Relaxed structures from a DFT study of interstitial H in InAl3P4 (P-43m)

They can include metastable forms and reference structures, such as a clean host or a free molecule. Learned potentials proposed many of the starting structures, and made any amorphous part.

A periodic cell (Al18HIn6P24, charge +1), relaxed in r2SCAN with forces of up to 0.35 eV/Å left:
49
Lattice="-5.5794 -5.5794 5.5794 -5.5794 5.5794 5.5794 -5.5794 0 -11.1589" pbc="T T T"
P -7.059 -1.479 -9.667
Al -8.376 0.028 -8.355
P -9.702 -1.449 -7.032
P -7.042 1.458 -6.997
Al -8.362 -2.783 -5.618
In -11.15 0.002 -5.566
In -5.605 -0.024 -5.55
Al -8.357 2.787 -5.521
H -10.531 -4.996 -4.345
P -12.599 -1.452 -4.107
P -7.07 -1.482 -4.091
P -9.702 1.452 -4.105
P -9.602 -4.025 -3.921
Al -5.573 -2.785 -2.76
Al -13.922 0.023 -2.795
Al -8.372 0.012 -2.76
Al -2.825 0.014 -2.81
Al -11.131 2.785 -2.769
Al -5.576 2.796 -2.763
Al -11.185 -2.71 -2.673
P -15.221 -1.494 -1.485
P -6.994 -4.102 -1.38
P -9.69 -1.417 -1.393
P -4.115 -1.445 -1.442
P -12.601 1.453 -1.44
P -7.034 1.465 -1.439
P -9.704 4.125 -1.419
Al -8.37 -2.781 0.042
In -5.593 -0.009 -0.002
Al -8.365 2.785 0.029
In -11.151 0.025 0.053
P -4.126 1.438 1.447
P -9.735 -4.12 1.457
P -12.61 -1.434 1.492
P -7.039 -1.437 1.48
P -9.698 1.472 1.494
P -7.034 4.127 1.484
Al -5.565 -2.766 2.776
Al -8.365 0.015 2.818
Al -5.571 2.759 2.773
Al -13.866 -0.014 2.917
P -7.071 -4.071 4.094
P -9.693 -1.45 4.144
P -7.022 1.464 4.148
In -5.868 5.287 5.239
Al -8.382 -2.775 5.616
In -11.143 -0.019 5.615
Al -8.396 2.766 5.59
P -9.704 1.451 7.058

A periodic cell (Al18HIn6P24, charge -1), relaxed in r2SCAN with forces of up to 0.17 eV/Å left:
49
Lattice="-5.5794 -5.5794 5.5794 -5.5794 5.5794 5.5794 -5.5794 0 -11.1589" pbc="T T T"
P -9.631 -1.538 -6.952
P -7.064 1.472 -7.032
In -11.118 -0.033 -5.591
In -5.544 0.045 -5.618
Al -8.383 2.8 -5.565
Al -8.183 -2.937 -5.352
P -9.8 -4.123 -4.095
P -7.046 -1.28 -4.117
P -9.736 1.488 -4.115
Al -11.199 -2.764 -2.774
Al -2.844 -0.024 -2.759
Al -8.398 0.072 -2.76
Al -11.178 2.825 -2.789
Al -5.601 2.801 -2.776
P -9.69 -1.463 -1.46
P -4.209 -1.541 -1.534
P -12.591 1.448 -1.477
P -9.681 4.155 -1.489
P -7.075 -4.125 -1.354
P -7.043 1.486 -1.419
In -11.149 0.001 -0.005
In -5.567 -0.04 -0.038
In -0.036 -0.002 -0.001
Al -8.384 2.824 0.008
Al -8.376 -2.761 0.054
P -1.5 -1.446 1.448
P -9.674 1.442 1.438
H -12.59 1.628 1.447
P -9.714 -4.102 1.48
P -12.614 -1.453 1.451
P -7.018 -1.436 1.494
P -4.146 1.434 1.462
P -7.048 4.137 1.482
Al -11.406 2.62 2.585
Al -13.894 0.108 2.732
Al -5.564 -2.772 2.84
Al -8.359 0.02 2.806
Al -2.827 -0.025 2.828
Al -5.595 2.784 2.796
P -7.069 -4.126 4.13
P -9.71 -1.442 4.137
P -7.025 1.452 4.154
Al -8.385 -2.792 5.6
In -11.162 0.001 5.612
Al -8.415 2.808 5.554
P -7.054 -1.432 7.033
P -9.717 1.472 7.049
Al -8.375 0.025 8.369
P -9.713 -1.442 9.703

A periodic cell (Al18HIn6P24, atomic moments summing to 0.5 μB), relaxed in r2SCAN with forces of up to 0.12 eV/Å left:
49
Lattice="-5.5794 -5.5794 5.5794 -5.5794 5.5794 5.5794 -5.5794 0 -11.1589" pbc="T T T"
P -9.703 -1.472 -7.019
P -7.052 1.453 -7.024
In -11.158 -0.011 -5.576
In -5.562 0.01 -5.598
Al -8.377 2.792 -5.566
Al -8.358 -2.818 -5.544
P -9.741 -4.128 -4.112
P -7.047 -1.407 -4.119
P -9.717 1.459 -4.117
Al -11.183 -2.786 -2.779
Al -8.401 0.019 -2.759
Al -2.806 -0.006 -2.779
Al -11.176 2.792 -2.791
Al -5.597 2.792 -2.782
P -4.142 -1.474 -1.463
P -12.621 1.45 -1.458
P -9.708 4.113 -1.459
P -7.05 -4.131 -1.418
P -9.711 -1.468 -1.446
P -7.044 1.458 -1.439
Al -8.378 -2.785 0.024
In -11.166 0.002 0.006
In -5.584 -0.015 -0.003
In -0.018 -0.008 -0.001
Al -8.376 2.795 0.012
P -9.716 -4.122 1.47
P -7.039 -1.452 1.472
P -1.474 -1.451 1.46
P -12.627 -1.446 1.465
P -9.698 1.447 1.459
P -4.14 1.446 1.461
H -12.588 1.915 1.47
P -7.043 4.124 1.47
Al -5.588 -2.794 2.804
Al -13.956 0.02 2.794
Al -8.37 0.001 2.804
Al -2.809 -0.005 2.802
Al -11.2 2.755 2.77
Al -5.588 2.785 2.8
P -7.053 -4.127 4.133
P -9.713 -1.457 4.129
P -7.038 1.452 4.139
P -4.129 4.123 4.13
Al -8.385 -2.794 5.59
In -11.161 -0.01 5.596
Al -8.384 2.789 5.582
P -7.049 -1.453 7.037
P -9.714 1.455 7.043
Al -8.38 0 8.371

A periodic cell (Al18HIn6P24, charge +1), relaxed in r2SCAN with forces of up to 0.26 eV/Å left:
49
Lattice="-5.5794 -5.5794 5.5794 -5.5794 5.5794 5.5794 -5.5794 0 -11.1589" pbc="T T T"
Al -8.338 -0.004 -8.362
P -9.677 -1.464 -7.04
P -7.002 1.442 -7.021
Al -8.376 -2.786 -5.563
In -11.113 -0.035 -5.557
In -5.551 -0.018 -5.573
Al -8.371 2.743 -5.57
P -9.687 -4.156 -4.143
P -12.591 -1.466 -4.115
P -7.018 -1.467 -4.124
P -9.682 1.43 -4.106
P -12.584 4.125 -4.116
Al -11.137 -2.838 -2.82
Al -5.608 -2.786 -2.758
Al -8.328 0.008 -2.788
Al -2.753 -0.008 -2.791
Al -11.116 2.793 -2.806
P -15.235 -1.463 -1.454
P -9.651 -1.504 -1.489
P -4.081 -1.485 -1.473
P -6.98 1.44 -1.453
P -12.639 1.497 -1.497
P -7.028 -4.141 -1.445
P -9.674 4.107 -1.446
In -11.492 -0.319 -0.33
Al -8.342 -2.806 0.031
In -5.528 -0.029 -0.002
Al -8.263 2.829 -0.028
H -10.027 0.499 0.798
P -9.674 -4.144 1.458
P -12.627 -1.502 1.501
P -6.999 -1.459 1.46
P -4.09 1.434 1.452
P -6.975 4.127 1.471
P -9.511 1.544 1.587
Al -11.094 -2.808 2.798
Al -5.555 -2.804 2.793
Al -13.951 0.005 2.801
Al -5.522 2.774 2.794
Al -8.233 -0.023 2.888
P -7.011 -4.134 4.124
P -9.658 -1.458 4.132
P -6.949 1.465 4.179
Al -8.337 -2.808 5.588
In -11.126 -0.007 5.569
Al -8.33 2.785 5.59
In -5.564 5.554 5.558
P -9.693 1.46 7.014
Al -8.381 0.002 8.328

A periodic cell (Al18HIn6P24, charge +1), relaxed in r2SCAN with forces of up to 0.62 eV/Å left:
49
Lattice="-5.5794 -5.5794 5.5794 -5.5794 5.5794 5.5794 -5.5794 0 -11.1589" pbc="T T T"
P -9.706 -1.468 -7.023
P -7.055 1.464 -7.02
Al -8.408 -2.903 -5.658
In -5.568 0.07 -5.58
Al -8.374 2.816 -5.578
P -6.879 -1.688 -4.277
P -9.719 -4.138 -4.11
P -9.752 1.496 -4.14
H -7.84 -1.237 -3.349
Al -11.181 -2.792 -2.8
Al -2.795 0 -2.764
Al -11.206 2.818 -2.78
Al -8.639 0.3 -2.508
P -12.61 1.394 -1.491
P -7.045 -4.137 -1.434
P -9.728 -1.469 -1.421
P -4.125 -1.468 -1.44
P -7.009 1.496 -1.389
P -9.73 4.113 -1.423
Al -8.35 -2.792 0.031
In -11.2 -0.009 0.049
In -5.578 -0.039 0.034
In -0.019 -0.013 0.008
Al -8.374 2.822 0.058
P -9.708 -4.112 1.485
P -12.641 -1.463 1.491
P -7.03 -1.474 1.484
P -1.484 -1.44 1.47
P -9.665 1.399 1.461
P -4.143 1.446 1.469
P -7.038 4.135 1.494
Al -11.155 -2.766 2.804
Al -5.58 -2.812 2.807
Al -13.973 -0.002 2.818
Al -8.348 -0.027 2.824
Al -2.811 0.004 2.803
Al -11.079 2.684 2.841
Al -5.59 2.778 2.811
P -7.045 -4.13 4.142
P -9.706 -1.458 4.147
P -7.035 1.445 4.148
P -4.137 4.123 4.132
Al -8.386 -2.812 5.589
In -11.164 -0.013 5.604
In -5.599 -0.036 5.588
Al -8.372 2.777 5.6
P -7.051 -1.478 7.032
P -9.71 1.446 7.046
Al -8.388 -0.033 8.35

A periodic cell (Al18HIn6P24, charge -1), relaxed in r2SCAN with forces of up to 0.12 eV/Å left:
49
Lattice="-5.5794 -5.5794 5.5794 -5.5794 5.5794 5.5794 -5.5794 0 -11.1589" pbc="T T T"
P -7.079 1.446 -7.008
Al -8.374 -2.753 -5.607
In -5.587 0.02 -5.569
Al -8.365 2.828 -5.585
In -11.181 -0.031 -5.531
P -9.661 -4.122 -4.185
P -9.709 1.503 -4.154
P -7.051 -1.443 -4.112
P -12.534 -1.526 -4.026
Al -5.558 -2.754 -2.79
Al -13.903 -0.009 -2.805
Al -2.788 0.033 -2.765
Al -8.339 0.101 -2.818
Al -11.146 2.818 -2.789
Al -10.912 -2.944 -2.549
P -6.967 -4.122 -1.482
P -9.684 -1.245 -1.464
P -12.613 1.497 -1.464
H -9.775 -3.87 -1.381
P -4.115 -1.428 -1.44
P -7.008 1.505 -1.446
P -9.699 4.146 -1.45
Al -8.591 -2.93 -0.225
In -5.627 -0.023 0.024
In -11.182 0.072 0.036
Al -8.363 2.818 0.001
P -7.118 -1.526 1.38
P -4.145 1.464 1.443
P -9.73 -4.126 1.503
P -12.605 -1.435 1.468
P -1.456 -1.427 1.456
P -9.68 1.49 1.473
P -7.031 4.153 1.473
Al -11.133 -2.751 2.814
Al -5.61 -2.76 2.754
Al -8.336 -0.014 2.764
Al -2.814 0.025 2.788
Al -13.955 0.058 2.806
Al -5.574 2.797 2.801
P -7.029 -4.096 4.136
P -4.15 -1.433 4.104
P -7.024 1.449 4.134
P -9.665 -1.429 4.151
In -5.577 -5.561 5.57
Al -8.332 -2.756 5.627
In -11.137 0.017 5.592
Al -8.364 2.799 5.578
P -9.682 1.466 7.047
P -9.698 -1.429 9.692

A periodic cell (Al18HIn6P24, charge -1), relaxed in r2SCAN:
49
Lattice="-5.5794 -5.5794 5.5794 -5.5794 5.5794 5.5794 -5.5794 0 -11.1589" pbc="T T T"
Al -8.28 0.112 -8.423
P -9.654 -1.418 -7.069
P -7.055 1.452 -6.913
Al -8.355 -2.754 -5.575
In -11.102 0.04 -5.611
In -5.552 0.001 -5.54
Al -8.36 2.819 -5.519
P -9.637 -4.138 -4.144
H -12.535 -3.988 -4.08
P -7.021 -1.441 -4.097
P -9.694 1.473 -4.093
P -12.587 4.122 -4.124
Al -11.419 -3.008 -3.026
Al -8.401 -0.03 -2.753
Al -2.77 0.03 -2.785
Al -13.954 0.066 -2.759
Al -11.156 2.796 -2.77
P -15.25 -1.46 -1.454
P -9.771 -1.546 -1.54
P -4.107 -1.441 -1.454
P -7 -4.122 -1.424
P -12.598 1.479 -1.417
P -7.044 1.453 -1.449
P -9.685 4.14 -1.443
Al -8.394 -2.762 -0.032
In -16.71 0.01 0.004
In -11.114 -0.044 -0.04
In -5.586 0.002 0.001
Al -8.359 2.792 0.018
P -7.052 -1.444 1.447
P -9.688 -4.103 1.471
P -12.576 -1.433 1.492
P -9.698 1.44 1.459
P -4.181 1.466 1.476
P -7.03 4.147 1.46
Al -11.13 -2.776 2.831
Al -5.574 -2.75 2.794
Al -13.911 0.022 2.808
Al -8.375 -0.014 2.819
Al -11.148 2.787 2.795
Al -5.589 2.814 2.805
P -6.992 -4.119 4.11
P -7.037 1.473 4.129
P -9.628 -1.515 4.187
In -11.104 -0.023 5.577
Al -8.358 2.8 5.596
Al -8.217 -2.88 5.744
P -7.036 -1.294 7.033
P -9.713 1.489 7.048

A periodic cell (Al18HIn6P24, charge +1), relaxed in r2SCAN with forces of up to 0.27 eV/Å left:
49
Lattice="-5.5794 -5.5794 5.5794 -5.5794 5.5794 5.5794 -5.5794 0 -11.1589" pbc="T T T"
P -7.071 1.489 -7.067
P -9.687 -1.449 -7.038
In -5.911 -0.342 -5.875
Al -8.405 -2.823 -5.579
Al -8.389 2.813 -5.573
H -4.64 1.07 -5.152
P -9.703 1.449 -4.151
P -9.733 -4.136 -4.128
P -7.084 -1.5 -4.07
P -12.603 -1.444 -4.127
Al -11.142 -2.774 -2.801
Al -8.389 0.034 -2.785
Al -2.738 -0.038 -2.792
Al -11.162 2.766 -2.837
P -7.016 -4.113 -1.452
P -9.694 -1.441 -1.452
P -4.106 -1.446 -1.47
P -12.61 1.468 -1.458
P -7.03 1.472 -1.473
P -9.669 4.086 -1.501
Al -8.246 -2.666 -0.023
In -11.159 0.013 -0.009
In -5.541 0.04 -0.036
Al -8.356 2.78 0.008
P -12.628 -1.425 1.447
P -1.456 -1.439 1.448
P -9.696 1.457 1.445
P -4.118 1.485 1.431
P -7.013 4.123 1.43
P -9.553 -3.95 1.535
P -6.963 -1.382 1.463
Al -2.821 0.014 2.747
Al -5.55 -2.779 2.776
Al -11.195 -2.715 2.811
Al -13.949 0.04 2.782
Al -8.344 0.031 2.785
Al -11.124 2.777 2.795
Al -5.567 2.798 2.784
P -7.031 -4.104 4.098
P -9.676 -1.434 4.109
P -7.021 1.476 4.125
Al -8.352 -2.772 5.571
In -11.134 0.008 5.572
In -5.581 -0.004 5.559
Al -8.36 2.797 5.578
In -5.592 5.577 5.553
P -9.69 1.46 7.025
Al -8.36 0.011 8.36
P -9.696 -1.442 9.69

A periodic cell (Al18HIn6P24, charge +1), relaxed in r2SCAN with forces of up to 0.23 eV/Å left:
49
Lattice="-5.5794 -5.5794 5.5794 -5.5794 5.5794 5.5794 -5.5794 0 -11.1589" pbc="T T T"
P -7.066 -1.486 -9.661
Al -8.377 0.027 -8.35
P -9.699 -1.448 -7.025
P -7.041 1.459 -6.998
Al -8.345 -2.766 -5.605
In -11.152 0 -5.561
In -5.596 -0.015 -5.554
Al -8.36 2.783 -5.52
H -10.502 -4.939 -4.449
P -12.604 -1.452 -4.101
P -7.052 -1.468 -4.087
P -9.703 1.449 -4.101
P -9.586 -4.005 -3.928
Al -5.57 -2.787 -2.758
Al -13.925 0.023 -2.786
Al -8.368 0.013 -2.757
Al -2.832 0.013 -2.811
Al -11.132 2.783 -2.766
Al -5.577 2.798 -2.76
Al -11.184 -2.713 -2.677
P -15.227 -1.501 -1.485
P -7 -4.103 -1.384
P -9.689 -1.418 -1.394
P -4.116 -1.446 -1.436
P -12.599 1.454 -1.434
P -7.034 1.466 -1.434
P -9.702 4.124 -1.418
Al -8.369 -2.779 0.043
In -5.595 -0.01 0.002
Al -8.366 2.785 0.034
In -11.152 0.021 0.055
P -4.126 1.435 1.449
P -9.734 -4.116 1.459
P -12.613 -1.439 1.493
P -7.036 -1.441 1.486
P -9.698 1.468 1.495
P -7.034 4.129 1.485
Al -5.563 -2.77 2.785
Al -8.365 0.012 2.82
Al -5.575 2.752 2.772
Al -13.874 -0.017 2.91
P -7.076 -4.077 4.094
P -9.691 -1.452 4.148
P -7.024 1.461 4.153
In -5.899 5.254 5.225
Al -8.381 -2.779 5.619
In -11.146 -0.019 5.612
Al -8.401 2.76 5.597
P -9.709 1.444 7.063

A periodic cell (Al18HIn6P24, charge -1), relaxed in r2SCAN with forces of up to 0.12 eV/Å left:
49
Lattice="-5.5794 -5.5794 5.5794 -5.5794 5.5794 5.5794 -5.5794 0 -11.1589" pbc="T T T"
Al -8.408 -0.029 -8.329
P -7.066 1.477 -7.036
P -9.624 -1.545 -6.947
In -11.113 -0.035 -5.596
In -5.559 0.061 -5.604
Al -8.382 2.804 -5.565
Al -8.152 -2.946 -5.334
P -9.78 -4.136 -4.082
P -7.056 -1.256 -4.103
P -9.738 1.493 -4.118
Al -11.19 -2.767 -2.777
Al -2.842 -0.023 -2.759
Al -11.194 2.815 -2.799
Al -5.6 2.807 -2.776
Al -8.408 0.085 -2.748
P -9.696 -1.458 -1.453
P -4.21 -1.542 -1.539
P -12.598 1.441 -1.488
P -9.718 4.127 -1.454
P -7.086 -4.136 -1.379
P -7.04 1.491 -1.416
Al -8.371 -2.764 0.044
In -11.158 0.009 0.002
In -5.563 -0.04 -0.039
In -0.028 0.005 -0.001
Al -8.378 2.814 0.022
P -1.5 -1.441 1.442
P -9.668 1.437 1.445
H -12.544 1.693 1.388
P -9.71 -4.095 1.481
P -12.626 -1.444 1.463
P -7.013 -1.441 1.489
P -4.143 1.433 1.462
P -7.044 4.142 1.48
Al -11.411 2.627 2.568
Al -5.557 -2.772 2.839
Al -13.952 0.043 2.789
Al -8.353 0.013 2.806
Al -5.592 2.786 2.793
P -7.065 -4.125 4.128
P -9.706 -1.444 4.138
P -7.021 1.452 4.15
Al -8.413 2.809 5.548
Al -8.381 -2.795 5.6
In -11.165 0.007 5.6
P -7.047 -1.436 7.03
P -9.716 1.471 7.041
Al -8.377 0.018 8.359
P -9.712 -1.442 9.701

A periodic cell (Al18HIn6P24, charge -1), relaxed in r2SCAN with forces of up to 0.11 eV/Å left:
49
Lattice="-5.5794 -5.5794 5.5794 -5.5794 5.5794 5.5794 -5.5794 0 -11.1589" pbc="T T T"
P -7.104 1.433 -7.016
Al -8.413 -2.782 -5.597
In -5.609 0.003 -5.575
Al -8.403 2.798 -5.577
P -9.722 -4.135 -4.17
P -9.752 1.466 -4.15
P -12.61 -1.528 -4.065
P -7.083 -1.47 -4.115
P -4.197 1.417 -4.049
Al -5.585 -2.785 -2.798
Al -8.39 0.05 -2.813
Al -2.829 -0.005 -2.758
Al -11.193 2.776 -2.781
Al -5.623 2.795 -2.769
Al -11.068 -2.88 -2.663
P -9.753 -1.312 -1.48
P -12.663 1.454 -1.453
P -4.154 -1.462 -1.432
P -7.055 1.454 -1.439
P -9.744 4.099 -1.442
H -9.738 -4.023 -1.339
Al -8.678 -3.042 -0.274
In -5.677 -0.073 0.037
In -11.224 0.021 0.041
In -0.033 -0.015 -0.007
Al -8.405 2.773 0.002
P -7.187 -1.575 1.368
P -4.183 1.428 1.443
P -1.493 -1.463 1.461
P -12.677 -1.447 1.486
P -9.717 1.445 1.469
P -7.076 4.119 1.468
Al -5.667 -2.777 2.747
Al -8.376 -0.06 2.761
Al -2.847 -0.005 2.792
Al -5.619 2.767 2.794
Al -14.021 0.062 2.852
P -7.067 -4.129 4.135
P -9.72 -1.473 4.14
P -4.188 -1.469 4.102
P -12.548 1.426 4.1
P -7.072 1.421 4.127
P -4.158 4.113 4.113
Al -8.392 -2.8 5.605
In -11.165 -0.022 5.599
In -5.634 -0.047 5.604
Al -8.405 2.766 5.583
P -9.73 1.445 7.055
Al -8.382 -0.028 8.36

A periodic cell (Al18HIn6P24, charge +1), relaxed in r2SCAN with forces of up to 0.15 eV/Å left:
49
Lattice="-5.5794 -5.5794 5.5794 -5.5794 5.5794 5.5794 -5.5794 0 -11.1589" pbc="T T T"
P -7.059 1.407 -7.02
Al -8.497 -2.857 -5.667
In -5.515 -0.006 -5.612
Al -8.393 2.764 -5.588
P -7.291 -1.301 -4.297
P -9.729 -4.164 -4.121
P -9.781 1.476 -4.148
H -6.83 -2.242 -3.306
Al -11.19 -2.83 -2.792
Al -2.766 -0.019 -2.808
Al -8.507 0.079 -2.764
Al -11.209 2.787 -2.793
Al -5.589 2.761 -2.8
P -9.729 -1.489 -1.465
P -12.641 1.43 -1.46
P -7.046 1.427 -1.469
P -9.703 4.08 -1.467
P -7.04 -4.18 -1.443
P -4.088 -1.454 -1.428
Al -8.379 -2.803 -0.009
In -11.207 -0.047 -0.015
In -5.606 -0.024 0
Al -8.351 2.776 -0.014
P -12.631 -1.497 1.45
P -7.042 -1.493 1.436
P -9.675 1.381 1.406
P -4.141 1.428 1.438
P -9.698 -4.15 1.455
P -1.478 -1.461 1.456
P -7.035 4.089 1.455
Al -5.603 -2.833 2.763
Al -8.351 -0.055 2.787
Al -13.956 -0.04 2.764
Al -2.817 -0.019 2.776
Al -5.583 2.751 2.787
Al -10.877 2.509 3.025
P -7.037 -4.156 4.119
P -9.704 -1.496 4.106
P -4.183 -1.468 4.077
P -7.051 1.425 4.116
P -4.133 4.092 4.11
Al -8.376 -2.826 5.57
In -11.138 -0.067 5.595
In -5.616 -0.039 5.575
Al -8.351 2.752 5.6
In -5.59 5.535 5.565
P -7.054 -1.494 7.034
P -9.709 1.422 7.026
Al -8.383 -0.035 8.359

A periodic cell (Al18HIn6P24, atomic moments summing to 0.3 μB), relaxed in r2SCAN with forces of up to 0.13 eV/Å left:
49
Lattice="-5.5794 -5.5794 5.5794 -5.5794 5.5794 5.5794 -5.5794 0 -11.1589" pbc="T T T"
P -7.064 -1.486 -9.584
Al -8.375 0.034 -8.331
P -9.69 -1.439 -7.01
P -7.033 1.463 -6.983
Al -8.335 -2.752 -5.575
In -11.158 -0.014 -5.552
In -5.572 0.001 -5.55
Al -8.353 2.791 -5.514
H -10.443 -4.859 -4.771
P -12.619 -1.434 -4.081
P -7.029 -1.446 -4.084
P -9.702 1.453 -4.092
P -9.621 -4.028 -3.986
Al -5.569 -2.785 -2.754
Al -13.939 0.034 -2.758
Al -8.363 0.017 -2.755
Al -2.784 0.017 -2.754
Al -5.566 2.794 -2.753
Al -11.191 -2.736 -2.705
Al -11.129 2.785 -2.74
P -15.195 -1.487 -1.454
P -7.024 -4.102 -1.403
P -4.119 -1.451 -1.426
P -9.689 -1.436 -1.411
P -12.594 1.46 -1.41
P -7.03 1.467 -1.427
P -9.687 4.123 -1.41
Al -8.37 -2.78 0.048
In -5.582 -0.007 0.01
Al -8.356 2.787 0.043
In -11.149 0.006 0.051
P -9.71 -4.122 1.48
P -12.603 -1.445 1.505
P -7.025 -1.442 1.484
P -4.133 1.446 1.472
P -9.694 1.457 1.498
P -7.031 4.13 1.488
Al -5.557 -2.765 2.807
Al -8.356 -0.003 2.833
Al -5.569 2.789 2.82
Al -13.904 -0.009 2.874
P -7.06 -4.031 4.129
P -9.702 -1.447 4.165
P -7.023 1.447 4.165
In -6.151 5.004 5.035
Al -8.381 -2.767 5.635
In -11.163 -0.008 5.614
Al -8.366 2.791 5.619
P -9.711 1.45 7.061

A periodic cell (Al36HIn12P48, charge +1), relaxed in r2SCAN:
97
Lattice="5.5794 11.1589 5.5794 5.5794 5.5794 -11.1589 -5.5794 11.1589 -5.5794" pbc="T T T"
H 0.65 17.354 -15.588
P 1.581 18.313 -15.102
Al 0.028 13.94 -13.95
Al 2.876 16.711 -13.855
P 1.454 15.29 -12.602
P 4.156 18.22 -12.579
In 0.002 11.173 -11.169
In 5.578 11.181 -11.157
Al 2.79 13.944 -11.151
Al 2.773 8.389 -11.131
In 5.592 16.73 -11.143
In 0.002 16.751 -11.142
Al 2.798 19.539 -11.131
P 4.136 9.713 -9.698
P 1.46 12.611 -9.701
P -1.454 15.285 -9.701
P 4.125 15.281 -9.703
P 1.462 18.2 -9.694
P 4.137 20.877 -9.696
Al 2.775 5.598 -8.371
Al -0.001 8.38 -8.37
Al 2.789 11.161 -8.363
Al 0.007 13.949 -8.378
Al 5.581 13.95 -8.37
Al 2.787 16.731 -8.369
Al 5.58 19.533 -8.365
Al 2.793 22.316 -8.364
Al 5.556 8.451 -8.277
P -1.455 12.605 -7.052
P 4.121 7.038 -7.033
P 1.457 9.703 -7.035
P 7.048 9.745 -6.987
P 4.12 12.626 -7.04
P 1.452 15.275 -7.036
P 7.036 15.289 -7.035
P 4.119 18.197 -7.048
P 1.454 20.865 -7.036
P 7.04 20.866 -7.032
P 4.124 23.792 -7.049
Al 2.799 2.801 -5.586
In 0.005 5.599 -5.591
Al -2.772 8.356 -5.552
Al 2.784 8.37 -5.573
In 0.015 11.168 -5.58
In 5.555 11.182 -5.555
Al 8.331 13.913 -5.583
Al -2.772 13.966 -5.644
Al 2.791 13.953 -5.579
In -0.012 16.726 -5.595
In 5.572 16.747 -5.585
Al 2.79 19.526 -5.593
P 1.457 7.039 -4.12
P -1.441 9.715 -4.121
P 4.12 9.697 -4.121
P 1.462 12.62 -4.122
P 7.027 12.612 -4.103
P -1.473 15.263 -4.128
P 4.129 15.287 -4.129
P 9.675 15.253 -4.114
P 1.466 18.171 -4.148
P 7.03 18.201 -4.123
P 4.13 20.861 -4.143
Al 0.018 2.811 -2.83
Al -2.777 5.572 -2.786
Al 2.792 5.582 -2.794
Al 0.01 8.37 -2.783
Al 5.58 8.369 -2.787
Al 2.79 11.157 -2.792
Al 0.013 13.951 -2.792
Al 5.579 13.962 -2.787
Al 2.795 16.734 -2.794
Al 0.006 19.486 -2.84
Al 2.806 22.33 -2.832
P 1.44 4.133 -1.461
P -1.461 7.046 -1.461
P 4.117 7.039 -1.459
P 1.46 9.707 -1.452
P 4.118 12.625 -1.469
P 1.456 15.292 -1.46
P 7.041 15.293 -1.457
P -1.458 18.203 -1.468
P 4.116 18.21 -1.467
P 1.507 20.814 -1.512
Al 2.792 8.371 0
In 5.576 11.169 -0.019
Al 2.793 13.956 -0.013
In 0.001 16.745 -0.006
P 1.451 12.636 1.444
P 7.039 12.62 1.44
P 4.129 15.294 1.436
P 1.463 7.041 1.46
P 4.133 9.711 1.451
P 1.468 18.187 1.459
Al 2.752 11.16 2.746
Al 2.787 5.581 2.786
P 4.072 12.678 4.063
In 5.268 10.859 5.206

A periodic cell (Al36HIn12P48, charge -1), relaxed in r2SCAN with forces of up to 0.12 eV/Å left:
97
Lattice="5.5794 11.1589 5.5794 5.5794 5.5794 -11.1589 -5.5794 11.1589 -5.5794" pbc="T T T"
P 1.397 18.187 -15.238
Al 0.021 13.94 -13.954
P 1.486 15.272 -12.639
P 4.135 23.812 -12.586
P 4.076 18.192 -12.549
Al 2.799 8.371 -11.159
In 0.01 11.17 -11.162
Al 2.803 13.94 -11.174
Al -2.779 13.954 -11.157
In 0.028 16.723 -11.181
In 5.584 16.755 -11.148
Al 2.774 19.549 -11.13
P 4.135 9.716 -9.718
P 1.475 12.618 -9.706
P 7.009 12.647 -9.714
P -1.439 15.288 -9.713
P 4.115 15.293 -9.709
P 1.444 18.198 -9.694
P 4.134 20.88 -9.703
Al 2.795 5.579 -8.362
Al 5.56 8.386 -8.353
Al 2.794 11.145 -8.375
Al -2.777 11.159 -8.379
Al 0.013 13.95 -8.383
Al 5.566 13.965 -8.378
Al 2.785 16.741 -8.37
Al 5.582 19.536 -8.37
Al 2.797 22.32 -8.367
Al 8.342 11.247 -8.338
P -1.417 12.594 -7.083
P 4.124 7.032 -7.023
P 1.475 9.668 -7.048
P 7.034 9.728 -7.03
P 4.118 12.624 -7.05
P 1.452 15.294 -7.031
P 7.037 15.287 -7.037
P 4.122 18.202 -7.042
P 1.456 20.864 -7.037
P 7.042 20.866 -7.035
P 4.127 23.782 -7.041
In -0.002 5.59 -5.571
Al -2.782 8.363 -5.579
Al 2.791 8.351 -5.566
In 0.021 11.155 -5.599
In 5.575 11.18 -5.577
Al 2.8 13.954 -5.586
Al 8.376 13.968 -5.56
In 5.582 16.746 -5.585
In 0.023 16.808 -5.6
Al 2.799 19.535 -5.577
Al -2.556 13.785 -5.346
P 1.506 12.593 -4.158
H -1.371 12.8 -4.199
P 1.468 7.018 -4.098
P -1.437 9.693 -4.139
P 4.126 9.708 -4.13
P 7.04 12.625 -4.114
P 4.131 15.289 -4.13
P 9.714 15.29 -4.112
P -1.471 15.48 -4.108
P 1.482 18.212 -4.107
P 7.046 18.19 -4.128
P 4.139 20.862 -4.131
Al -0.246 13.772 -3.033
Al 0.046 2.812 -2.762
Al 2.78 5.526 -2.755
Al 0.002 8.364 -2.79
Al 5.57 8.374 -2.793
Al -2.749 11.202 -2.825
Al 2.799 11.162 -2.792
Al 5.58 13.955 -2.788
Al 2.755 16.688 -2.768
Al 0.008 19.542 -2.786
Al 5.583 19.512 -2.792
P 1.374 15.181 -1.555
P -1.437 7.017 -1.458
P 4.103 7.054 -1.474
P 1.451 9.718 -1.457
P 4.123 12.625 -1.458
P 4.111 18.179 -1.468
P 1.466 20.874 -1.451
P 1.561 4.019 -1.377
P 7.035 15.288 -1.45
In 0.034 16.696 -0.055
In -0.005 0.012 -0.004
In 0.061 5.535 -0.038
Al 2.787 8.383 0
In 5.584 11.175 -0.003
Al 2.761 13.977 -0.038
P 4.135 15.267 1.45
P 1.46 18.173 1.438
P 4.131 9.715 1.452
P 1.467 12.631 1.458
P 7.046 12.619 1.453
Al 2.794 11.168 2.787
Al 2.806 16.731 2.777
P 4.128 12.628 4.111
